Calculations on TmV6Sn6 (space group P6/mmm) with r²SCAN yield an E_form of -0.3 eV atom⁻¹. With r²SCAN, we obtain for radium neptunium oxide (Ra₃NpO₆) (space group C2/m) an E_form of -3.1 eV atom⁻¹. Calculations on the Y-Mg-Au compound Y₃Mg₄Au₄ (space group Immm) with r²SCAN yield an E_form of -0.7 eV atom⁻¹. With r²SCAN, we obtain for hafnium indium carbide (Hf₄InC₃) (space group P6₃/mmc) an E_form of -1.0 eV atom⁻¹.